Calculated properties

crystal	functional	dipole moment [D]
gaseous Hf(CH3N(CH3)NH)F3	ωB97X-D3(BJ)	5.14